r2SCAN run on TiV₂CrC₄ in R3m, on the lattice of ZrV2CrC4 finished: theoretical VBM–CBM gap = 0.0 eV
PBEsol run on MoReSe₄, 2D sheet, -0.5% uniaxial strain along a shortest lattice vector finished: theoretical VBM–CBM gap = 0.0 eV
HSE12s run on Sb4Te4Se3S in P1, -2% uniaxial strain along [010] finished: theoretical VBM–CBM gap = 0.0 eV
HSE06 run on FeCo3Pd in P21/m finished: theoretical VBM–CBM gap = 0.0 eV
HSE06 run on BaSrGeS₄ in P2₁/m, -0.8% uniaxial strain along [100] finished: theoretical VBM–CBM gap = 3.6 eV
DD-RSH-CAM run on SrLaPSe in R3m finished: theoretical VBM–CBM gap = 1.8 eV
r2SCAN run on NbRuIrCu in Pmmm, -1.2% biaxial strain in the (001) plane finished: theoretical VBM–CBM gap = 0.0 eV
TPSS run on CdSc₂SiO₆ in R3 finished: theoretical VBM–CBM gap = 3.7 eV
r2SCANh run on Ba₂MgS₂Br₂ in I4/mmm, +1.2% biaxial strain in the (001) plane finished: theoretical VBM–CBM gap = 3.7 eV
PBEsol run on ordered Zr₀.₅Ti₁.₅Si in Fmm2 finished: theoretical VBM–CBM gap = 0.0 eV
HSE06 run on CsLiTeSe in P3m1 finished: theoretical VBM–CBM gap = 1.0 eV
HSE06 run on NaAu3HfTe4 in P-43m, +2.4% biaxial strain in the (001) plane finished: theoretical VBM–CBM gap = 1.2 eV